{"formula": "Cu(111) (clean surface)", "case": "Cr atom (in C5CrO5; bonded to 5 C, and to 2 Cu of the surface) of reacted Cr(CO)6 (split into C5CrO5 (on Cu) and CO (on Cu)), coverage 1.14 per nm²", "xc": "PBEsol ΔSCF on r2SCAN+rVV10 geometries", "remark": "not checked against measurements; other products may be lower; less sure for a transition metal in a compound", "ΔE_B(Cr 2p3/2) relative to Cr bound to 6 C in Cr(CO)6(g), with the adsorbate-free work function φ added to the Fermi-referenced E_B [eV]": -2.46}
{"formula": "clean (110)-oriented RuAl surface", "case": "Cr atom (bonded to 6 C, and to 2 Al of the surface) of intact adsorbed Cr(CO)6, coverage 1.00 per nm²", "xc": "PBEsol ΔSCF on r2SCAN+rVV10 geometries", "remark": "not checked against measurements; at best metastable, as a reacted form is lower; less sure for a transition metal in a compound", "ΔE_B(Cr 2p3/2) relative to Cr bound to 6 C in Cr(CO)6(g), with the adsorbate-free work function φ added to the Fermi-referenced E_B [eV]": -2.88}
{"formula": "0.25 ML O(hcp)/Ru(0001)-(2×2)", "case": "Cr atom (in C5CrO5; bonded to 5 C, and to 3 Ru of the surface) of reacted Cr(CO)6 (split into C5CrO5 (on Ru) and CO (on Ru)), coverage 0.99 per nm²", "xc": "PBEsol ΔSCF on r2SCAN+rVV10 geometries", "remark": "not checked against measurements; other products may be lower; less sure for a transition metal in a compound", "ΔE_B(Cr 2p3/2) relative to Cr bound to 6 C in Cr(CO)6(g), with the adsorbate-free work function φ added to the Fermi-referenced E_B [eV]": -2.32}